First-principles data

Crystal; Method; Remark; Reaction enthalpy at 298 K [kJ/mol]
homogeneous gas-phase protolytic reaction between Rh(CH3O)Cl2 and CH3OH producing Rh(CH3O)2Cl and HCl; PBE0-D3(BJ)//ωB97X-D3(BJ); the same calculation in ωB97M-V missed its lab check on transition metals' reaction enthalpies; 29.4